Compound, Space group, System, Method, Remark, Result
cubic BaFeO3, Pm-3m, "Co substituting for Fe, 1 in 7", DFT-r2SCAN, -, lattice constant a 3.950 Å; mean distance from the doped site to its 6 nearest neighbours 2.023 Å; change in volume per atom 0.809 %
HfTiPd4, "Cmmm, orthorhombic", -, DFT-HSE06, doubtful: it includes the strain energy of another functional's geometry, energy of formation -0.9 eV per atom
ZrTa5Mo6, "C2/m, monoclinic", "neutral missing molybdenum atom (14-fold site), pure-element reservoirs, 24-atom supercell", DFT-PBEsol, doubtful: it relaxed to a cell whose proportions differ from the given one's by over 8%, defect formation energy 2.9 eV
Zn5STe4, Imm2, "(100) surface, 4.2 Å film", DFT-r2SCAN, -, ionization potential 5.8 eV